The nearest metal to an H on metal at interstitial H (charge -1) in amorphous InGaZnO₄ (a-InGaZnO₄) was studied in HSE06 ΔSCF on r2SCAN geometries (remark: not checked against measurements; a learned potential made the glass; without the cell's charged background, about 0.2 eV higher per unit of positive charge; some sites include a lasting rearrangement of the glass; most sites probably have a lower form), where its core-level In 3d binding-energy shift (relative to its element's mean in the defect-free film, mean over 16 sites where that is In) equals -0.07 eV, its core-level In 3d binding-energy shift (relative to its element's mean in the defect-free film, lowest of 16 sites where that is In) equals -0.53 eV, its core-level In 3d binding-energy shift (relative to its element's mean in the defect-free film, highest of 16 sites where that is In) equals 0.24 eV, its core-level In 3d binding-energy shift (relative to its element's mean in the defect-free film, mean over the 8 sites where it's bonded to 4 O and 1 H) equals 0.02 eV, its core-level In 3d binding-energy shift (relative to its element's mean in the defect-free film, mean over the 8 sites where it's bonded to 5 O and 1 H) equals -0.16 eV and its core-level Zn 2p binding-energy shift (relative to its element's mean in the defect-free film, mean over 30 sites where that is Zn) equals -0.06 eV.